Computed values

Within r2SCAN, NiSr<sub>2</sub>O<sub>4</sub> in #139 (antiferromagnetic order between adjacent (001) planes) (remark: doubtful: it includes the strain energy of another functional's geometry) is found to have an energy relative to the ferromagnetic start of -0.72 meV per Ni atom.
Within LDA, Ni<sub>2</sub>Pt<sub>7</sub> in #162 (treated as non-magnetic) (remark: doubtful: it includes the strain energy of another functional's geometry) is found to have an energy relative to the ferromagnetic start of 19.75 meV per Ni atom.
Within r2SCAN+rVV10, NiSn<sub>2</sub>F<sub>6</sub> in #147 (treated as non-magnetic) is found to have an energy relative to the ferromagnetic start of 2087 meV per Ni atom.